Simulation summary

## Bi1 O1 Sb1 Zn1 (P4/nmm, No. 129), under an applied pressure of 3 GPa
GGA-PBEsol results
atomic volume: 19.1 A^3/atom

## Sr2HfTiO6 (Amm2), +3% shear strain between [001] and [100]
SevenNet-0 (machine-learned potential) results
ΔE vs. the undeformed cell: 2.774 meV/atom
shear stress τ: 2.216 GPa

## Cd1 Ga2 S4 (Fd-3m, No. 227)
GGA-PBEsol results
calculated Eg^dir: 1.630 eV
measured: Cd1 Ga2 S4 (thiogallate, I-4): smallest direct gap = 3.25 eV (300 K, forbidden transition, optical)

## K1 Lu1 S1 Te1 (R3m, No. 160), fixed KLaSTe cell
LDA results
calculated Eg^dir: 1.727 eV

## ordered PbS0.5Se0.5, freestanding sheet, uniaxially strained in-plane by +2%, normal to a shortest lattice vector, remaining dimensions unchanged
HSE06@PBE results
calculated bandgap: 1.89 eV

## β-Si3N4 (P63/m, No. 176)
WC results
calculated Eg^dir: 4.302 eV
measured: Si3N4 (c (cubic), Fd-3m): band gap = 4.8 eV

## ordered Ba0.5Sr0.5Hg5 (P6/mmm, No. 191)
GGA-PBEsol results
calculated density: 11.64 g/cm^3
mean nearest-neighbour (NN) spacing: 3.094 Å
cell parameter a: 5.932 Å
length of lattice vector c: 10.44 Å
mean distance between the Hg site and its first-shell neighbors: 3.070 Å

## Sb6SSe4Te4, sheet
r²SCAN results
electron band mass: 0.13 m_0